Simulation summary

Formula & System & Theory & Result \\
\hline
the fourth intermediate in the aqueous cleavage of the Si-N bond of Si(NH2)2F-NHSiH3 (a cluster model of silicon nitride) by acetic acid & 3 further explicit waters, etchant at 1 mol/L, associative path; at this point: adduct & ωB97M-V/SMD//B3LYP-D4 & Si-N Wiberg bond order (bond to the leaving group) 0.63; IAO partial charge of the central Si 1.79 e; IAO partial charge of the leaving nitrogen atom -1.17 e \\
second transition state in the aqueous cleavage of the Si-N bond of Si(NH2)2-NH in the ring Si(NH2)2NH(SiH2NH) (a cluster model of silicon nitride) by HF2⁻ & 3 further explicit waters, etchant at 1 mol/L, associative path; at this point: Si-N breaks & ωB97M-V/SMD//B3LYP-D4 & Si-N Wiberg bond order (bond to the leaving group) 0.21; IAO partial charge of the central Si 1.80 e; IAO partial charge of the leaving nitrogen atom -1.00 e \\
fourth transition state in the aqueous cleavage of the Si-N bond of Si(NH2)3-NHSiH3 (a cluster model of silicon nitride) by water (helped by F⁻) & 3 further explicit waters, etchant at 1 mol/L, associative path; at this point: Si-N breaks & ωB97M-V/SMD//B3LYP-D4 & Si-N Wiberg bond order (bond to the leaving group) 0.20; IAO partial charge of the central Si 1.72 e; IAO partial charge of the leaving nitrogen atom -0.97 e \\
first transition state in the aqueous cleavage of the Si-N bond of Si(OH)3-NHSiH3 (a cluster model of silicon nitride) by two HF & 3 further explicit waters, etchant at 1 mol/L, its parts already together, associative path; at this point: Si-F forms and H transfer & ωB97M-V/SMD//B3LYP-D4 & Si-N Wiberg bond order (bond to the leaving group) 0.50; IAO partial charge of the central Si 1.89 e; IAO partial charge of the leaving nitrogen atom -0.94 e; Wiberg index for the partially formed Si-F bond 0.17 \\
fourth transition state in the aqueous cleavage of the Si-N bond of Si(NHSiH3)2F-NHSiH3 (a cluster model of silicon nitride) by water (helped by H2SO4) & 3 further explicit waters, etchant at 1 mol/L, its parts already together, associative path; at this point: 2 H transfers & ωB97M-V/SMD//B3LYP-D4 & Si-N Wiberg bond order (bond to the leaving group) 0.45; IAO partial charge of the central Si 1.76 e; IAO partial charge of the leaving nitrogen atom -0.92 e \\
the second transition state in the aqueous cleavage of the Si-N bond of Si(NH2)3-NH2 (a cluster model of silicon nitride) by HF with H3PO4 & 3 further explicit waters, etchant at 1 mol/L, its parts already together, associative path; at this point: H transfer & ωB97M-V/SMD//B3LYP-D4 & Si-N Wiberg bond order (bond to the leaving group) 0.45; IAO partial charge of the central Si 1.81 e; IAO partial charge of the leaving nitrogen atom -0.78 e \\
TS3 for Si–N cleavage in Si(NH$_2$)$_2$(OH)-NHSiH$_3$ (Si3N4 cluster model) by H$_3$PO$_4$ in water & 3 further explicit waters, etchant at 1 mol/L, associative path; at this point: Si-N breaks & ωB97M-V/SMD//B3LYP-D4 & Si-N Wiberg bond order (bond to the leaving group) 0.07; IAO partial charge of the central Si 1.86 e; IAO partial charge of the leaving nitrogen atom -1.02 e \\
second transition state in the aqueous cleavage of the Si-N bond of Si(NHSiH3)2F-NHSiH3 (a cluster model of silicon nitride) by water (helped by H2PO4⁻) & 3 further explicit waters, etchant at 1 mol/L, associative path; at this point: H transfer & ωB97M-V/SMD//B3LYP-D4 & Si-N Wiberg bond order (bond to the leaving group) 0.71; IAO partial charge of the central Si 1.76 e; IAO partial charge of the leaving nitrogen atom -1.14 e \\
the first transition state in the aqueous cleavage of the Si-N bond of Si(NH2)3-NHSiH3 (a cluster model of silicon nitride) by OH⁻ & 3 further explicit waters, etchant at 1 mol/L, associative path; at this point: Si-O forms & ωB97M-V/SMD//B3LYP-D4 & Si-N Wiberg bond order (bond to the leaving group) 0.73; IAO partial charge of the central Si 1.71 e; IAO partial charge of the leaving nitrogen atom -1.18 e; Wiberg index for the partially formed Si-O bond 0.17 \\
fourth transition state in the aqueous cleavage of the Si-N bond of Si(NH2)3-NHSi(CH3)3 (a cluster model of SiCN) by H3PO4 & 3 further explicit waters, etchant at 1 mol/L, associative path; at this point: H transfer & ωB97M-V/SMD//B3LYP-D4 & Si-N Wiberg bond order (bond to the leaving group) 0.63; IAO partial charge of the central Si 1.74 e; IAO partial charge of the leaving nitrogen atom -1.07 e \\
second intermediate in the aqueous cleavage of the Si-N bond of Si(NHSiH3)2(NH2)-NH2 (a cluster model of silicon nitride) by water (helped by H2PO4⁻) & 3 further explicit waters, etchant at 1 mol/L, associative path; at this point: adduct & ωB97M-V/SMD//B3LYP-D4 & Si-N Wiberg bond order (bond to the leaving group) 0.46; IAO partial charge of the central Si 1.73 e; IAO partial charge of the leaving nitrogen atom -0.77 e; WBI of the newly formed Si–O bond 0.66 \\
second transition state for cleavage of the Si-N bond in the silicon nitride cluster model Si(OH)$_3$-NH$_2$ by aqueous H$_2$PO$_4$⁻ & 3 further explicit waters, etchant at 1 mol/L, associative path; at this point: Si-N breaks & ωB97M-V/SMD//B3LYP-D4 & Si-N Wiberg bond order (bond to the leaving group) 0.15; IAO partial charge of the central Si 1.91 e; IAO partial charge of the leaving nitrogen atom -0.83 e \\
the first transition state in the aqueous cleavage of the Si-N bond of Si(NH2)F2-NH2 (a cluster model of silicon nitride) by HF & 3 further explicit waters, etchant at 1 mol/L, associative path; at this point: Si-O forms and H transfer & ωB97M-V/SMD//B3LYP-D4 & Si-N Wiberg bond order (bond to the leaving group) 0.84; IAO partial charge of the central Si 1.99 e; IAO partial charge of the leaving nitrogen atom -1.04 e; Wiberg index for the partially formed Si-O bond 0.03 \\
second transition state in the aqueous cleavage of the Si-N bond of Si(OSiH3)2(NH2)-NHSiH3 (a cluster model of silicon oxynitride) by water & 3 further explicit waters, in pure water, associative path; at this point: 2 H transfers & ωB97M-V/SMD//B3LYP-D4 & Si-N Wiberg bond order (bond to the leaving group) 0.52; IAO partial charge of the central Si 1.83 e; IAO partial charge of the leaving nitrogen atom -1.03 e \\
the first intermediate in the aqueous cleavage of the Si-N bond of SiF3-NHSiH3 (a cluster model of silicon nitride) by H3PO4 with H3O⁺ & 3 further explicit waters, etchant at 1 mol/L, its parts already together, associative path; at this point: adduct & ωB97M-V/SMD//B3LYP-D4 & Si-N Wiberg bond order (bond to the leaving group) 0.81; IAO partial charge of the central Si 1.97 e; IAO partial charge of the leaving nitrogen atom -1.20 e; WBI of the newly formed Si–O bond 0.44 \\
sixth intermediate in the aqueous cleavage of the Si-N bond of Si(NH2)2F-N(SiH3)2 (a cluster model of silicon nitride) by water (helped by H3PO4) & 3 further explicit waters, etchant at 1 mol/L, associative path; at this point: adduct & ωB97M-V/SMD//B3LYP-D4 & Si-N Wiberg bond order (bond to the leaving group) 0.44; IAO partial charge of the central Si 1.80 e; IAO partial charge of the leaving nitrogen atom -1.09 e \\
fifth transition state in the aqueous cleavage of the Si-N bond of Si(NH2)F2-NHSiH3 (a cluster model of silicon nitride) by HF with H3O⁺ & 3 further explicit waters, etchant at 1 mol/L, its parts already together, associative path; at this point: Si-N breaks & ωB97M-V/SMD//B3LYP-D4 & Si-N Wiberg bond order (bond to the leaving group) 0.04; IAO partial charge of the central Si 2.01 e; IAO partial charge of the leaving nitrogen atom -1.02 e \\
second transition state in the aqueous cleavage of the Si-N bond of Si(NHSiH3)2(OH)-NHSiH3 (a cluster model of silicon nitride) by HF with H3O⁺ & 3 further explicit waters, etchant at 1 mol/L, its parts already together, associative path; at this point: H transfer & ωB97M-V/SMD//B3LYP-D4 & Si-N Wiberg bond order (bond to the leaving group) 0.44; IAO partial charge of the central Si 1.80 e; IAO partial charge of the leaving nitrogen atom -0.94 e \\
the sixth intermediate in the aqueous cleavage of the Si-N bond of Si(NH2)F2-NH2 (a cluster model of silicon nitride) by water (helped by H3PO4) & 3 further explicit waters, etchant at 1 mol/L, associative path; at this point: adduct & ωB97M-V/SMD//B3LYP-D4 & Si-N Wiberg bond order (bond to the leaving group) 0.47; IAO partial charge of the central Si 1.89 e; IAO partial charge of the leaving nitrogen atom -0.76 e \\
first intermediate in the aqueous cleavage of the Si-N bond of Si(NH2)2(OH)-NHSiH3 (a cluster model of silicon nitride) by water (helped by acetic acid) & 3 further explicit waters, etchant at 1 mol/L, associative path; at this point: adduct & ωB97M-V/SMD//B3LYP-D4 & Si-N Wiberg bond order (bond to the leaving group) 0.76; IAO partial charge of the central Si 1.76 e; IAO partial charge of the leaving nitrogen atom -1.19 e \\
the first transition state in the aqueous cleavage of the Si-N bond of Si(NH2)2F-NHSiH3 (a cluster model of silicon nitride) by F⁻ & no further explicit waters, etchant at 1 mol/L, associative path; at this point: Si-F forms & ωB97M-V/SMD//B3LYP-D4 & Si-N Wiberg bond order (bond to the leaving group) 0.76; IAO partial charge of the central Si 1.83 e; IAO partial charge of the leaving nitrogen atom -1.21 e; Wiberg index for the partially formed Si-F bond 0.11 \\
third transition state in the aqueous cleavage of the Si-N bond of Si(OH)2-NH in the ring Si(OH)2NH(SiH2NH)2 (a cluster model of silicon nitride) by acid hydrolysis with H3O⁺ & 3 further explicit waters, etchant at 1 mol/L, associative path; at this point: Si-N breaks & ωB97M-V/SMD//B3LYP-D4 & Si-N Wiberg bond order (bond to the leaving group) 0.25; IAO partial charge of the central Si 1.83 e; IAO partial charge of the leaving nitrogen atom -0.97 e \\
second transition state in the aqueous cleavage of the Si-N bond of Si(NHSiH3)(OSiH3)(OH)-NHSiH3 (a cluster model of silicon oxynitride) by HF with H3O⁺ & 3 further explicit waters, etchant at 1 mol/L, its parts already together, associative path; at this point: H transfer & ωB97M-V/SMD//B3LYP-D4 & Si-N Wiberg bond order (bond to the leaving group) 0.63; IAO partial charge of the central Si 1.86 e; IAO partial charge of the leaving nitrogen atom -1.06 e \\
seventh transition state in the aqueous cleavage of the Si-N bond of Si(NH2)2F-NHSiH3 (a cluster model of silicon nitride) by water (helped by HF) & 3 further explicit waters, etchant at 1 mol/L, associative path; at this point: Si-N breaks & ωB97M-V/SMD//B3LYP-D4 & Si-N Wiberg bond order (bond to the leaving group) 0.10; IAO partial charge of the central Si 1.88 e; IAO partial charge of the leaving nitrogen atom -1.00 e \\
the first transition state in the aqueous cleavage of the Si-N bond of Si(NHSiH3)2(NH2)-NHSiH3 (a cluster model of silicon nitride) by F⁻ & 3 further explicit waters, etchant at 1 mol/L, associative path; at this point: Si-F forms & ωB97M-V/SMD//B3LYP-D4 & Si-N Wiberg bond order (bond to the leaving group) 0.76; IAO partial charge of the central Si 1.72 e; IAO partial charge of the leaving nitrogen atom -1.18 e; Wiberg index for the partially formed Si-F bond 0.19 \\
the second intermediate in the aqueous cleavage of the Si-N bond of SiH(NH2)2-NHSiH3 (a cluster model of hydrogen-rich nitride or polysilazane) by HF with H3O⁺ & 3 further explicit waters, etchant at 1 mol/L, its parts already together, associative path; at this point: adduct & ωB97M-V/SMD//B3LYP-D4 & Si-N Wiberg bond order (bond to the leaving group) 0.64; IAO partial charge of the central Si 1.54 e; IAO partial charge of the leaving nitrogen atom -1.17 e \\
second intermediate in the aqueous cleavage of the Si-N bond of Si(NH2)2-NH in the ring Si(NH2)2NH(SiH2NH) (a cluster model of silicon nitride) by HF with H3O⁺ & 3 further explicit waters, etchant at 1 mol/L, its parts already together, associative path; at this point: adduct & ωB97M-V/SMD//B3LYP-D4 & Si-N Wiberg bond order (bond to the leaving group) 0.37; IAO partial charge of the central Si 1.81 e; IAO partial charge of the leaving nitrogen atom -0.97 e; WBI of the newly formed Si–F bond 0.53 \\
second transition state in the aqueous cleavage of the Si-N bond of Si(NH2)3-NHSiF3 (a cluster model of silicon nitride) by acid hydrolysis with H3O⁺ & 3 further explicit waters, etchant at 1 mol/L, associative path; at this point: 3 H transfers & ωB97M-V/SMD//B3LYP-D4 & Si-N Wiberg bond order (bond to the leaving group) 0.67; IAO partial charge of the central Si 1.74 e; IAO partial charge of the leaving nitrogen atom -1.21 e \\
INT2 for aqueous H$_3$PO$_4$-assisted Si–N hydrolysis of the Si3N4 model cluster Si(NH$_2$)$_3$-N(SiH$_3$)$_2$ & 3 further explicit waters, etchant at 1 mol/L, associative path; at this point: adduct & ωB97M-V/SMD//B3LYP-D4 & Si-N Wiberg bond order (bond to the leaving group) 0.69; IAO partial charge of the central Si 1.73 e; IAO partial charge of the leaving nitrogen atom -1.33 e; WBI of the newly formed Si–O bond 0.73 \\
first intermediate in the aqueous cleavage of the Si-N bond of Si(NH2)(OH)2-NHSiH3 (a cluster model of silicon nitride) by water & 3 further explicit waters, in pure water, associative path; at this point: adduct & ωB97M-V/SMD//B3LYP-D4 & Si-N Wiberg bond order (bond to the leaving group) 0.74; IAO partial charge of the central Si 1.81 e; IAO partial charge of the leaving nitrogen atom -1.19 e \\
first transition state of Si-N bond breaking in the aqueous etching of SiCN by HF (modeled with the Si(OH)$_3$-NHCH$_3$ cluster) & 3 further explicit waters, etchant at 1 mol/L, associative path; at this point: Si-F forms & ωB97M-V/SMD//B3LYP-D4 & Si-N Wiberg bond order (bond to the leaving group) 0.50; IAO partial charge of the central Si 1.89 e; IAO partial charge of the leaving nitrogen atom -0.63 e; Wiberg index for the partially formed Si-F bond 0.17 \\
fourth intermediate in the aqueous cleavage of the Si-N bond of SiF3-NHSiH3 (a cluster model of silicon nitride) by acetic acid & 3 further explicit waters, etchant at 1 mol/L, associative path; at this point: adduct & ωB97M-V/SMD//B3LYP-D4 & Si-N Wiberg bond order (bond to the leaving group) 0.44; IAO partial charge of the central Si 1.93 e; IAO partial charge of the leaving nitrogen atom -0.93 e \\